Computed values

We ran r2SCAN+rVV10 on a freestanding (010)-oriented ZrO$_2$ thin film 6 cation layers thick, cut from the ferroelectric orthorhombic Pca2_1 phase (polar axis along c, 2×1 supercell, clean surfaces, 2 Y substituting for Zr in the second cation layer, 1 O vacancy, both per 54 Å² supercell) (remark: this method missed its lab check; the doped film is only metastable; the doped film is only metastable with the dopants in the middle; includes a rearrangement of a face with the dopants in the middle) and found that its energy change on moving Y from the middle of the film to this layer (negative if favorable) is 0.182 eV per Y.